vdW-DF-cx gives the (100) surface of TiIrAl2 in I-4m2 (9.7 Å film) a work function of 4.09 eV.